With PET-OMat-S (machine-learned potential), we obtain for Ti2SiGe [C2/m] (remark: without LO-TO splitting) a highest zone-center phonon frequency of 358 cm-1. With SevenNet-0 (machine-learned potential), we obtain for ZrTiNbN₃ [#44] (remark: without LO-TO splitting) a highest zone-center phonon frequency of 462 cm-1. With PET-OMat-S (machine-learned potential), we obtain for Sb4Se3Te3 [C2/m] (remark: without LO-TO splitting) a highest zone-center phonon frequency of 185 cm-1. Calculations on ZrSiC₂ [#160] with PET-OMAD-S (machine-learned potential) (remark: without LO-TO splitting) yield a highest zone-center phonon frequency of 756 cm-1. With PET-MAD-S 1.6 (machine-learned potential), we obtain for Nb₂BP [#194] (remark: without LO-TO splitting) a highest zone-center phonon frequency of 598 cm-1. With SevenNet-l3i5 (machine-learned potential), we obtain for Pd₂GeSi [#31] (remark: without LO-TO splitting) a highest zone-center phonon frequency of 325 cm-1. Calculations on In2GaTe2Se [P3m1] with DFT-PBEsol (remark: without LO-TO splitting) yield a highest zone-center phonon frequency of 131 cm-1. With MEAM (force field), we obtain for CoCu [#194] (remark: without LO-TO splitting) a highest zone-center phonon frequency of 231 cm-1. With DFT-PBE, we obtain for BiRuO₃ [#161] (remark: without LO-TO splitting) a highest zone-center phonon frequency of 520 cm-1. Calculations on Hf₃S₄Se₂ [#12] with PET-OMAD-S+D3(BJ) (machine-learned potential) (remark: without LO-TO splitting) yield a highest zone-center phonon frequency of 315 cm-1. Calculations on SrGeMoO₆ [#149] with PET-OMat-S (machine-learned potential) (remark: without LO-TO splitting) yield a highest zone-center phonon frequency of 730 cm-1. Calculations on Fe₂RhCo [#225] with MACE-MPA-0 (machine-learned potential) (remark: without LO-TO splitting) yield a highest zone-center phonon frequency of 234 cm-1.